DFT results

the gas-phase reaction SbH3 + NH3 → SbH2(NH2) + H2 / ωB97M(2)//PBE0-D3(BJ) (remark: not checked against measurements) / ΔH_298K for the reaction 36.5 kJ/mol
planar-constrained hexagonal h-GaN with 8.33% of the cations replaced by B, in-plane lattice fixed to that of wurtzite (0001) at +2% biaxial strain, one Ga44B4N48 special quasirandom structure / r2SCAN meta-GGA (remark: the same calculation in HSE06 missed its lab check) / computed energy band gap (counting any defect levels) 2.4 eV
β-Si3N4(0001) with 6.0 OH/nm² and 6.0 NH/nm², reaction O-H* + Ru(acac)3 → O-Ru(acac)2* + Hacac (Ru(acac)3 = tris(acetylacetonato)ruthenium), slab cell with a surface area of 1.50 nm² / r2SCAN+rVV10 (remark: the saddle covers only part of the step; the slab has a lower form) / ZPE correction to ETS (reference: separated reactants) 0.03 eV
5-atom Nb cluster on the bare TiN(100) surface, no chemical reaction with the support / DFT (PBEsol) (remark: the same calculation in r2SCAN+rVV10 missed its lab check) / energy of the heaped or upright form less the flat-lying form 0.29 eV
AuBiPb2S3Te2 [No. 59], geometry optimized at the r²SCAN level, axis convention a < c < b / r2SCAN meta-GGA (remark: without dispersion, so weakly bound layers or chains may lie too far apart) / ρ₀λ product along a (constant mean free path approximation) 53.2 ×10⁻¹⁶ Ω m² / (ρ₀λ)_b, constant mean free path 68.5 ×10⁻¹⁶ Ω m² / ρ₀λ product along c (constant mean free path approximation) 28600 ×10⁻¹⁶ Ω m² / resistivity × mean free path (constant MFP, based on direction-averaged conductivity) 89.7 ×10⁻¹⁶ Ω m²
gaseous GaMe3(NH3), name: amminetrimethylgallium / ωB97X-D3(BJ) / zero-point vibrational energy (ZPVE) 3.951 eV
SiOCH, modeled as methylated amorphous SiO2 with 2.8 Si-CH3 and 1.4 OH per nm², reaction [CH3O3S]* + Ru(tmm)(CO)3 → [CH3O3S]Ru(tmm)(CO)2* + CO (Ru(tmm)(CO)3 = tricarbonyl(trimethylenemethane)ruthenium) at a full inhibitor layer of methanesulfonic acid (bound by MeSO3H + OH* → CH3SO3* + H2O; 0.7 per nm²), slab cell with a surface area of 1.45 nm² / rev-vdW-DF2//r2SCAN+rVV10 (remark: not checked against measurements; an unconfirmed saddle; one patch of a glass that a learned potential made; the slab may have a lower form) / energy of the transition state with respect to the separated reactants 1.50 eV / activation energy from the adsorbed state 1.91 eV
(Ga, Mo) co-doped anatase TiO2 (2 Ga_Ti + 1 Mo_Ti in 8 f.u.), energetically preferred among sampled configurations, mechanically free / DFT-LDA (remark: the same calculation in r2SCAN+rVV10 missed its lab check; these methods wrongly put other TiO2 phases below rutile) / energy with the rutile phase taken as zero 13.2 meV per formula unit
the aqueous conversion of [MoO3(H3SiO4)2(H2O)]²⁻ (distorted octahedral, singlet, ligand bound by 2 O, protonated at O ×6) to [MoO3(H3SiO4)2]²⁻ (trigonal bipyramidal, singlet, ligand bound by 2 O, protonated at O ×6), balanced by liquid water; ligand, in any protonation state: silicate / LC-ωPBE-D3(BJ)/SMD//B3LYP-D4 with no outer waters (remark: not checked against measurements) / standard Gibbs energy change at 25 °C -7.4 kJ/mol
gas-phase reaction AlMe2(NHMe) → AlHMe2 + HN=CH2 / transition-state theory on PBE0-D3(BJ) (remark: not checked against measurements; the saddle lies below the separated products) / log10(k∞/s⁻¹) at 200 °C -5.7 / log10(k∞/s⁻¹) at 300 °C -2.4 / log10(k∞/s⁻¹) at 400 °C -0.1
gas-phase dissociative electron attachment e⁻ + AuMe3(PMe3) → AuMe3⁻ + PMe3 / ωB97M-V//ωB97X-D3(BJ) (remark: not checked against measurements) / thermochemical threshold at 0 K 0.59 eV
a 2-atom Pd cluster on bare α-Al2O3(0001), lowest form found, unreacted with the surface / rev-vdW-DF2 (remark: the same calculation in r2SCAN+rVV10 missed its lab check; the flat form isn't level) / energy gain per atom on clustering of isolated adatoms (positive if clustering is favourable) 0.34 eV / adatom detachment energy (one atom, final state an isolated adatom) 0.69 eV / formation energy per metal atom (reference: bulk metal) 2.07 eV / average energy per atom needed to remove all atoms of the cluster from the surface to vacuum as free atoms 1.96 eV
neutral Ne atom interacting with a neutral K atom in vacuum, Ne → K (at rest), vs. E_lab, classical scattering on the repulsive part of V(r), lowest state found / scalar-relativistic r2SCAN (remark: not checked against measurements) / nuclear stopping cross section per target atom at a projectile energy of 152 eV 178 eV Å² / nuclear stopping cross section per target atom at a projectile energy of 455 eV 281 eV Å² / nuclear stopping cross section per target atom at a projectile energy of 1516 eV 437 eV Å² / nuclear stopping cross section per target atom at a projectile energy of 4548 eV 525 eV Å²
gas-phase reaction Co(EtCp)2 → Co + [CH3][CH2][C]1[CH][CH][CH]([CH]2[CH][CH][CH][C]2[CH2][CH3])[CH]1 / rev-vdW-DF2//PBE0-D3(BJ) (remark: the same calculation in ωB97M-V missed its lab check on main-group barriers; the saddle lies below the separated products; a ground state's spin is unsure; a bond opens before this saddle, over an unknown barrier; the products need a change of spin) / ΔH‡ at 298 K for one step 255.0 kJ/mol
interstitial fluorine in amorphous indium gallium oxide (In:Ga = 2:1), site of a threefold-coordinated fluoride anion at charge -1, F–In distances of 2.25, 2.25 and 2.42 Å, Fermi energy at the conduction band edge, with respect to ½F2 / DD-PBE0 (remark: a learned potential made the glass; not checked against measurements; one site in one model) / formation energy in charge state -1 -3.38 eV
MeOH adsorbed on Mo(110), with half a layer of O in threefold hollows (2×1), coverage 0.89 per nm², intact / rev-vdW-DF2 / shortest adsorbate–surface O–Mo distance 2.42 Å
hydroxylated (-111) surface of monoclinic HfO2 with 2.3 terminal OH/nm² and 2.3 bridging OH/nm², band of the O-H stretch of OH bonded to Hf (one mode per cell) at the reacting site before the step O-H* + WF6 → O-WF5* + HF, A_cell = 1.3 nm² / rev-vdW-DF2 (remark: such values missed their lab check in r2SCAN+rVV10) / harmonic wavenumber 3684 cm⁻¹
gaseous ZnEtBr, name: bromo(ethyl)zinc / binary-encounter-Bethe (BEB) theory on Hartree-Fock orbitals with an ωB97M-V threshold (remark: not checked against measurements) / maximum total ionisation cross section by electron impact 12.2 Å² / electron energy at the ionization cross section maximum 71 eV
an isolated pair of neutral Pt atoms, lowest electronic state found, relative to the separate atoms / scalar-relativistic r2SCAN (remark: not checked against measurements) / interaction energy at a separation of 1 Å 328.3 eV / interaction energy at a separation of 1.1 Å 202.6 eV
gas-phase reaction Al(CH3CH(CH3)O)(N(CH3)2)2 → AlH(N(CH3)2)2 + CH3C(CH3)O / PBE0-D3(BJ) (remark: the same calculation in ωB97M-V missed its lab check on main-group barriers; the saddle lies below the separated products) / ΔH‡ at 298 K for one step 146.4 kJ/mol / ΔS‡ at 298 K and 1 bar for one step -1 J/(mol K)
Mo3Si-on-Mo3Si(110) thermal ALD (Si-terminated starting surface, MoOCl4 pulse then SiH3CH3 pulse), doses: 10 Pa for 2 s then 100 Pa for 10 s, with 5 s purges / a mean-field microkinetic model on optB88-vdW//rev-vdW-DF2 (worse than guessing on published processes) (remark: this model missed its lab check; some by-products' volatility is assumed; saturation is unsure, as dense layers rebuild the surface; self-limited growth, off the film's composition, with solid C favoured; the amount may depend on the film's assumed reach) / net number of Mo atoms deposited per unit area per cycle at 400 °C 0.54 atoms/nm² / net number of Si atoms deposited per unit area per cycle at 400 °C 1.1 atoms/nm²
a-GaZnO (Ga:Zn = 1:1), O atom (bonded to 3 Zn; 3.20 Å from the defect) at an O vacancy holding one H (charge -1; as H on metal; the missing O was bonded to 2 Ga and 2 Zn; nearest metals Ga at 1.5 Å, Ga at 1.6 Å, Zn at 1.9 Å, Zn at 2.4 Å and Zn at 2.9 Å) / r2SCAN meta-GGA (remark: such values missed their lab check; a learned potential made the glass; metals trap two of the electrons, and in HSE06 such forms are almost never as stable as charge +1) / electric quadrupole coupling constant C_Q of the O-17 nucleus 4.24 MHz / EFG asymmetry parameter η 0.73
low-density amorphous InGaZnO4 (5.53 g/cm³), Zn atom (bonded to 4 O; 2.45 Å from the defect) at an O vacancy holding two H (charge +2; as one H on metal and a hydroxyl; the missing O was bonded to 2 In and 1 Zn; nearest metals In at 2.1 Å, In at 2.1 Å, Zn at 2.6 Å, Zn at 3.6 Å and Zn at 3.6 Å) / r2SCAN meta-GGA (remark: not checked against measurements; a learned potential made the glass; without the cell's charged background, about 0.2 eV higher per unit of positive charge; with the core hole its sign may differ) / initial-state chemical shift of the Zn 1s binding energy from its mean in the defect-free film 0.54 eV / initial-state ΔBE(Zn 1s) vs. the same atom without the defect 0.60 eV
MoSi2(211) surface [No. 139], outer planes as cut: Mo/Si/Si/Mo at depths of 0.0/0.5/0.9/1.4 Å, axes: 3.2 × 3.2 × 7.9 Å / RPBE//rev-vdW-DF2 (remark: not checked against measurements) / E_surf (at mid-range chemical potentials) 2.7 J/m^2
bare Cu(111), ordered monolayer of the alcohol C12H26O (R-OH → RO* + ½ H2, R = dodecyl), 5.21 molecules per nm², 2 per cell / rev-vdW-DF2 (remark: this kind of calculation missed its lab check; such changes were mostly too negative) / work function difference (coated minus uncoated) -1.58 eV
InP [No. 216], under [221] uniaxial tensile stress / r2SCAN meta-GGA (remark: not checked against measurements) / nominal tensile strain at the stress maximum 20 %
CH3CH(O)CHN(CH2)CH2 adsorbed on the (111) facet of NiSi2 with Si as the terminating layer / rev-vdW-DF2 / total net Bader charge summed over the adsorbate atoms -2.05 e / work function change upon adsorption at one adsorbate per 1.15 nm² -0.68 eV / highest harmonic vibrational frequency of the adsorbate 3035 cm⁻¹
solid Fe(C7H7O)2 (C7H7O has SMILES CC([O-])=C1C=CC=C1), molecular crystal, space group P21/c, 4 formula units per primitive cell / rev-vdW-DF2 / mean bond length ⟨d(Fe–C)⟩ 2.038 Å / shortest intermolecular oxygen–hydrogen contact distance 2.37 Å / closest intermolecular C···C contact 3.31 Å / closest intermolecular H···H contact 2.21 Å / shortest intermolecular iron–carbon contact distance 4.39 Å
HOSO3 + H channel of gas-phase H2SO4 dissociation, parent molecule: sulfuric acid / CCSD(T)//ωB97X-D3(BJ) (remark: not checked against measurements) / dissociation energy at 0 K 4.69 eV
CuAu-I ordered In0.5Ga0.5As [No. 115], V(In)–H(i) center, In and Ga in alternate (001) planes (the real alloy is mostly random), charge -2, atom: As with 1 H at 1.51 Å, 2 Ga at 2.49 Å and 1 In at 2.64 Å, 1.5 Å from the defect / r2SCAN meta-GGA / As Bader charge q (ground state) -0.28 e / change in As Bader charge relative to the perfect crystal 0.41 e
H-covered InN(0001)-2×2 with N adatoms, reaction H* + H* → H2(g) (recombinative desorption) at an adatom and the nearest rest atom (N-H and In-H), 1.30 nm² cell / transition-state theory on HSE06-D3(BJ)//r2SCAN+rVV10 (remark: r2SCAN+rVV10 missed its lab check on barriers) / log k (base 10, s⁻¹), 400 °C -7.8 / log k (base 10, s⁻¹), 550 °C -3.9 / log k (base 10, s⁻¹), 700 °C -1.2
pristine W(110), reaction C4H9* + H2O → C4H10 + OH* at a full inhibitor layer of butanethiol (bound by BuSH → C4H9* + S* + ½ H2; 2.7 per nm²), slab cell with a surface area of 1.48 nm² / r2SCAN+rVV10 (remark: this method missed its lab check on layers' densities and losses) / energy of the transition state with respect to the separated reactants 0.38 eV / ΔE_rxn (separated reactants → adsorbed products) -1.06 eV / reaction energy to the fully separated products, referenced to the separated reactants -0.53 eV / overall energy change from isolated reactants to isolated products (with annealing of the surface) -0.77 eV / energy required to desorb the gaseous product 0.53 eV